With r2SCAN+rVV10, we obtain for C8H24As6BiN2RbS12 (R-3) (remark: without LO-TO splitting) a highest optical phonon frequency at Γ of 3151 cm⁻¹.